Calculated properties

GGA-PBEsol run on TiNiGe half-Heusler finished: a = 5.592 angstrom, D_calc = 6.808 g/cm³, mean nearest-neighbour distance = 2.421 angstrom, average bond length from Ge to its 4 closest atoms = 2.421 angstrom [expt.: TiNiGe (NiTiSi type, Pnma): density = 7.11 g/cm³ (293 K, X-ray density, X-ray diffraction)]